Computed values

formula	space group	functional	result
HgCd3STe3	Amm2	MACE-MPA-0 (machine-learned potential)	formation energy -0.40 eV/atom
Ga2Al2AsP2Sb	Cmm2	DFT-PBEsol	calculated E_gap 0.41 eV
ZrAgCuSn	F-43m	DFT-HSE06	DOS within ~0.2 eV of EF 0.388 states/eV per atom; average Fermi velocity 5.106 10⁵ m/s
cubic ZrPtPdIn	F4̄3m, cubic	SevenNet-0 (machine-learned potential)	elastic modulus C11 139.5 GPa; elastic modulus C12 154.7 GPa; elastic modulus C44 43.07 GPa